First-principles data

When AgHS [No. 39] is calculated with HISS, the computed lowest direct band-gap energy E_dir is 3.848 eV.